Calculated properties

1. Ag1 H6 In1 Ru1 (P312, trigonal): GGA-PBEsol (remark: doubtful: the gap is so narrow that the bands may be inverted) hole effective mass m$_{h}$* harmonically averaged over directions 0.552 m₀
2. Au1 Cs1 Se2 Te1 (C2/c, monoclinic): r²SCAN+D3(BJ)-ATM hole effective mass m$_{h}$* harmonically averaged over directions 0.584 m₀
3. As2 Be2 Sr1 (P$\bar{3}$m1, trigonal): SOGGA hole effective mass m$_{h}$* harmonically averaged over directions 0.214 m₀, polycrystalline shear modulus in the Voigt-Reuss-Hill approximation 37.39 GPa, modulus of elasticity (Hill average) 95.60 GPa, C$_{11}$ 149.2 GPa, C$_{12}$ 28.97 GPa
4. PbCdSe2 (R3m): MS-PBEl hole effective mass m$_{h}$* harmonically averaged over directions 0.792 m₀
5. B1 F1 Se1 (R3m, rhombohedral): r²SCAN+D3(BJ) (remark: doubtful) hole effective mass m$_{h}$* harmonically averaged over directions 0.325 m₀
6. Ag2 Cl3 Na1 (Immm, orthorhombic): GGA-PBEsol (remark: doubtful) hole effective mass m$_{h}$* harmonically averaged over directions 1.108 m₀
7. Ba1 P2 Zn2 (P$\bar{3}$m1, trigonal): PBEsol+SOC hole effective mass m$_{h}$* harmonically averaged over directions 0.218 m₀
8. Ag2 O4 Si1 Zn1 (I$\bar{4}$, tetragonal): GGA-PBEsol (remark: doubtful: the gap is so narrow that the bands may be inverted) hole effective mass m$_{h}$* harmonically averaged over directions 2.078 m₀
9. C4 Cr1 Hf1 Si2 (P3m1, trigonal): r²SCAN (remark: doubtful: the gap is so narrow that the bands may be inverted) hole effective mass m$_{h}$* harmonically averaged over directions 0.312 m₀
10. Ba1 Mg2 S3 Se1 Sr1 (Pmm2, orthorhombic): GGA-PBEsol hole effective mass m$_{h}$* harmonically averaged over directions 0.543 m₀, polycrystalline shear modulus in the Voigt-Reuss-Hill approximation 26.58 GPa, modulus of elasticity (Hill average) 68.14 GPa, maximum phonon frequency at Γ (simulation cell) 354.6 1/cm, energy of mixing ΔE$_{mix}$ (reference states: Ba$_{2}$Mg$_{2}$SeS$_{3}$ and Sr$_{2}$Mg$_{2}$SeS$_{3}$, both in space group Pmm2) 9.523 meV/atom, polycrystalline Poisson's ratio ν (Hill average) 0.282
11. As3 Ga4 In3 P4 (R3m, rhombohedral): r²SCAN+rVV10 hole effective mass m$_{h}$* harmonically averaged over directions 0.181 m₀
12. RbBa2TaO5 (Immm): GGA-PBEsol (remark: doubtful) hole effective mass m$_{h}$* harmonically averaged over directions 2.790 m₀
13. sodium indate (R$\bar{3}$m, rhombohedral): GGA-PBEsol (remark: doubtful) hole effective mass m$_{h}$* harmonically averaged over directions 1.442 m₀
14. B1 Mg2 N3 Zn1 (P6$_{3}$/mmc, hexagonal): r²SCAN hole effective mass m$_{h}$* harmonically averaged over directions 0.469 m₀
15. B1 Cu2 In1 Se4 (I$\bar{4}$, tetragonal): GGA-PBEsol hole effective mass m$_{h}$* harmonically averaged over directions 0.190 m₀, polycrystalline shear modulus in the Voigt-Reuss-Hill approximation 31.14 GPa, modulus of elasticity (Hill average) 82.41 GPa, maximum phonon frequency at Γ (simulation cell) 528.5 1/cm, energy of mixing ΔE$_{mix}$ (reference states: CuInSe$_{2}$ and CuBSe$_{2}$, both in space group I$\bar{4}$2d) 27.31 meV/atom, polycrystalline Poisson's ratio ν (Hill average) 0.323
16. Lu4 N2 S2 Se1 (C2/m, monoclinic): GGA-PBEsol hole effective mass m$_{h}$* harmonically averaged over directions 0.548 m₀
17. Al1 Bi1 Li1 O6 Sc1 (R3, rhombohedral): r²SCAN hole effective mass m$_{h}$* harmonically averaged over directions 3.491 m₀, maximum phonon frequency at Γ (simulation cell) 686.1 1/cm, energy of mixing ΔE$_{mix}$ (reference states: LiSc$_{2}$BiO$_{6}$ and LiAl$_{2}$BiO$_{6}$, both in space group R3) 22.26 meV/atom
18. Br1 F3 I4 (Imm2, orthorhombic): r²SCAN+D3(BJ) hole effective mass m$_{h}$* harmonically averaged over directions 1.309 m₀, maximum phonon frequency at Γ (simulation cell) 434.0 1/cm, energy of mixing ΔE$_{mix}$ (reference states: IBr and IF, both in space group Cmcm) -12.72 meV/atom
19. Br2 Cl4 Rb2 Sn1 (I4/mmm, tetragonal): r²SCAN (remark: doubtful) hole effective mass m$_{h}$* harmonically averaged over directions 1.334 m₀
20. Ga7AlSe8 (P3m1): rVV10 hole effective mass m$_{h}$* harmonically averaged over directions 0.147 m₀
21. Ge1 Pb5 Te6 (C2/m, monoclinic): HSE (remark: doubtful) hole effective mass m$_{h}$* harmonically averaged over directions 0.119 m₀
22. Ba3 Ga3 Ge2 O14 Sb1 (P321, trigonal): r²SCAN (remark: doubtful) hole effective mass m$_{h}$* harmonically averaged over directions 5.963 m₀
23. As2 Ba1 O8 Pt1 (C2/m, monoclinic): LMBJ (remark: doubtful) hole effective mass m$_{h}$* harmonically averaged over directions 2.872 m₀
24. Al4 S5 Te1 (P1, triclinic): GGA-PBEsol (remark: doubtful) hole effective mass m$_{h}$* harmonically averaged over directions 0.952 m₀
25. Al1 As1 Ga2 P2 (Cm, monoclinic): TASK hole effective mass m$_{h}$* harmonically averaged over directions 0.281 m₀
26. SrPb4Se5 (Immm): DFT-LDA hole effective mass m$_{h}$* harmonically averaged over directions 0.157 m₀
27. Ba1 Cl4 Sr1 (P4/nmm, tetragonal), superlattice, 2/2 stacking: LDA+SOC (remark: doubtful) hole effective mass m$_{h}$* harmonically averaged over directions 1.170 m₀
28. Cd1 O6 Ti1 W1 (P312, trigonal): r²SCAN hole effective mass m$_{h}$* harmonically averaged over directions 1.020 m₀
29. O9 Pb3 Sr1 Ta2 (P6$_{3}$/m, hexagonal): GGA-PBEsol hole effective mass m$_{h}$* harmonically averaged over directions 0.957 m₀, polycrystalline shear modulus in the Voigt-Reuss-Hill approximation 20.63 GPa, modulus of elasticity (Hill average) 57.52 GPa, C$_{11}$ 149.7 GPa, C$_{12}$ 101.7 GPa, C$_{13}$ 60.85 GPa
30. Cd1 Na2 O4 Sn1 (I$\bar{4}$, tetragonal): TASK (remark: doubtful) hole effective mass m$_{h}$* harmonically averaged over directions 1.851 m₀
31. AuCrSe2 (R3m): r²SCAN+rVV10 (remark: doubtful: the gap is so narrow that the bands may be inverted) hole effective mass m$_{h}$* harmonically averaged over directions 0.342 m₀
32. C4 Hf2 Si1 Ti1 (P3m1, trigonal): DFT-LDA hole effective mass m$_{h}$* harmonically averaged over directions 3.114 m₀